| crystal | functional | remark | result | expt. |
|---|---|---|---|---|
| Fm-3m Cu(111) on Pnnm CaCl2(100) | r2SCAN+rVV10 with HSE06 band edges | this method failed a lab check: a barrier's change between two metals on one substrate | electron barrier 3.18 eV; hole barrier 3.86 eV | - |
| tetragonal HfSiO<sub>4</sub> (110) covered by hexagonal Ru (10-11) | r2SCAN+rVV10 with HSE06 band edges | this method failed a lab check: a barrier's change between two metals on one substrate | electron barrier 2.74 eV; hole barrier 4.55 eV | - |
| film of WSi<sub>2</sub> on GaAs (110) | r2SCAN with HSE06 band edges | this method failed a lab check: a barrier's change between two contacts on one III–V crystal; this method failed a lab check: a barrier's change between two nitrides or other such compounds on Si or Ge | electron barrier 0.593 eV; hole barrier 0.633 eV | WSi2 on GaAs: Schottky barrier for electrons 0.7 eV (sputtered WSi2 under Ti-Pt-Au, ideality 1.4) |
| Pb(111) on ZnWO4(010) (wolframite structure) | r2SCAN+rVV10 with HSE06 band edges | - | electron barrier 0.447 eV | - |
| Fm-3m HfC(100) on P21/c Ba3As14(010), fit 2 | r2SCAN+rVV10 with HSE06 band edges | this method failed a lab check: a barrier's change between two metals on one substrate | electron barrier 0.686 eV; hole barrier 1.07 eV | - |
| tetragonal ZnF<sub>2</sub> (100) covered by cubic Mo (110), coincidence cell 3 | r2SCAN+rVV10 with HSE06 band edges | this method failed a lab check: a barrier's change between two metals on one substrate | electron barrier 1.53 eV; hole barrier 4.62 eV | - |
| cubic Na<sub>2</sub>Se (111) covered by cubic Nb (111) | r2SCAN+rVV10 with HSE06 band edges | this method failed a lab check: a barrier's change between two metals on one substrate | electron barrier 0.0829 eV; hole barrier 2.86 eV | - |
| orthorhombic BaTiO<sub>3</sub> (010) covered by monoclinic TaAs<sub>2</sub> (20-1) | r2SCAN+rVV10 with HSE06 band edges | this method failed a lab check: a barrier's change between two metals on one substrate | electron barrier 0.168 eV; hole barrier 3.35 eV | - |
| P63/mmc NbSe2(0001) on Pmn21 Ag3PSe4(110) | r2SCAN+rVV10 with HSE06 band edges | this method failed a lab check: a barrier's change between two metals on one substrate | electron barrier 1.04 eV; hole barrier 0.287 eV | - |
| rhombohedral BaTiO<sub>3</sub> (11-20) covered by tetragonal WSi<sub>2</sub> (110) | r2SCAN+rVV10 with HSE06 band edges | this method failed a lab check: a barrier's change between two metals on one substrate | electron barrier 0.261 eV; hole barrier 3.41 eV | - |
| cubic Ca<sub>3</sub>SnO (110) covered by cubic Li (110) | r2SCAN+rVV10 with HSE06 band edges | this method failed a lab check: a barrier's change between two metals on one substrate | electron barrier 0.281 eV; hole barrier -0.0404 eV | - |
| 1L-InSe contacted by Os (0001) | r2SCAN+rVV10 with HSE06 band edges | the sheet didn't stay whole; this method failed a lab check: a barrier's change between two contacts, against spectra | electron barrier 0.954 eV; hole barrier 1.46 eV | - |